Calculated properties

| Crystal | Symmetry | System | Functional | Remark | Result |
|---|---|---|---|---|---|
| RhNiAs | P4/nmm, tetragonal | (100) surface plane, 3.6 Å thick layer | PBEsol | - | average nearest-neighbor distance 2.387 Å; vertical distance between the film's topmost and bottommost nuclei 2.065 Å; separation of the closest pair of atoms 2.375 Å |
| CdI2-type magnesium bromide | - | 2D form, 4-layer | PET-OMAD-S+D3(BJ) (machine-learned potential) | - | energy of cleavage 0.3 J m-2 |
| ScGa2Al3N6 | Cm | neutral Al vacancy (site 1 of 3), 36-atom cell | PBEsol | - | average outward breathing displacement of the defect's nearest neighbours 0.211 Å; maximum atomic displacement in the host lattice 0.232 Å |
| Pd2TeS3 | P21, monoclinic | (001) surface plane, 18.6 Å thick layer | r²SCAN | doubtful: the cells may differ in a second way, such as a distortion that only some of them made, so their differences needn't come from the stated change | vacuum work function 4.9 eV |